Compound, Space group, Case, Functional, Result
BeSnAs₂, R3m, -, DFT (LDA), unit-cell parameter a 3.930 Å; lattice parameter c 19.39 Å; mass density 5.331 g/cm^3; mean nearest-neighbor separation 2.359 Å; minimum interatomic distance 2.290 Å
Cd3SSeTe, P3m1, "Bi substituting for Te, under -1.5% of biaxial strain in the (0001) plane (on the ordered crystal's own axes), 1 in 4", DFT-PBEsol, "unit-cell parameter a 4.270 Å; lattice parameter c 10.91 Å; ⟨dNN⟩ (dopant site, 4-fold coordination) 2.812 Å; change in cell volume per atom 0.966 %"
Sn₂ZrTiO₆, R3m, -, DFT-PBE, unit-cell parameter a 5.777 Å; lattice parameter c 14.46 Å
HgZnSeTe, Pmm2, "Bi atom occupying a Te lattice site, 1-in-8 replacement", DFT-PBE, "unit-cell parameter a 4.272 Å; b lattice parameter 4.410 Å; lattice parameter c 6.352 Å; ⟨dNN⟩ (dopant site, 4-fold coordination) 2.780 Å; change in cell volume per atom 0.341 %"
Ge₂SiN₄, I4̄2d, "B atom occupying a Ge lattice site, 1-in-8 replacement", DFT-PBEsol, "unit-cell parameter a 6.634 Å; lattice parameter c 6.548 Å; ⟨dNN⟩ (dopant site, 4-fold coordination) 1.604 Å; change in cell volume per atom -3.801 %"
Ga2AlAs2Sb, Pmn21, -, DFT-PBEsol, unit-cell parameter a 4.121 Å; b lattice parameter 12.36 Å; lattice parameter c 5.806 Å
Hf₆NiSb₂, P31m, "Ge atom occupying a Sb lattice site, 1-in-6 replacement", DFT-PBE, "unit-cell parameter a 7.689 Å; lattice parameter c 3.609 Å; ⟨dNN⟩ (dopant site, 9-fold coordination) 2.908 Å; change in cell volume per atom -1.227 %"
Cs2ZnBr4, Pnma, "Te substituting for Br (site 3 of 3), 1 in 16", DFT-PBE, unit-cell parameter a 10.46 Å; b lattice parameter 7.883 Å; lattice parameter c 14.21 Å; avg. dopant–NN distance 2.587 Å; change in cell volume per atom 1.223 %